Simulation summary

[PBE0-D3(BJ)] gas-phase reaction SnCl3(NCO) → SnCl3 + NCO: d_reactant(Sn-N), leaving ligand = 1.987 Å, summed Wiberg-Mayer bond order to the departing ligand = 0.71, relaxed force constant of the cleaved bond, before cleavage = 291 N/m, Q_Bader(L), L = leaving ligand, reactant geometry = -0.59 e, unrelaxed electronic dissociation energy = 346 kJ mol⁻¹
[PBE0-D3(BJ)] gas-phase reaction Sn(NH2)(NMe2)3 → Sn(NH2)(NMe2)2 + NMe2: d_reactant(Sn-N), leaving ligand = 2.020 Å, summed Wiberg-Mayer bond order to the departing ligand = 0.78, relaxed force constant of the cleaved bond, before cleavage = 260 N/m, Q_Bader(L), L = leaving ligand, reactant geometry = -0.54 e, unrelaxed electronic dissociation energy = 260 kJ mol⁻¹
[PBE0-D3(BJ)] gas-phase reaction SnMe3(NSi2H6) → SnMe3 + NSi2H6, NSi2H6: disilylamido: d_reactant(Sn-N), leaving ligand = 2.070 Å, summed Wiberg-Mayer bond order to the departing ligand = 0.72, relaxed force constant of the cleaved bond, before cleavage = 239 N/m, Q_Bader(L), L = leaving ligand, reactant geometry = -0.63 e, unrelaxed electronic dissociation energy = 383 kJ mol⁻¹